First-principles data

Ag8Mg3PdGa4F28 in P1 / r2SCAN (remark: the magnetic order is undecided) / maximum local magnetic moment 1.43 Bohr magnetons / μ_0M_s 0.04 T / energy change from FM to the most stable non-FM ordering 0.0 meV per magnetic atom